an O vacancy near the interface of SiO2 on 4H-SiC(1-100), 2.0 Å into the amorphous SiO2 from interface 1, at a site bonded to 2 Si by TASK (remark: one site in one model; a nearby site is lower; a lower state of another sort isn't counted; the same calculation in HSE06 missed its lab check) => effective correlation energy U for defect charge q = +1 -0.75 eV